Computed values

At the DFT-HSE06 level, CuGeON (Pmc2_1, #26) shows a mean atomic volume of 13.5 Å3/atom.

According to DFT-HSE06, Pb8Ti7WO24 (Pm-3m, #221) has a mean atomic volume of 12.2 Å3/atom.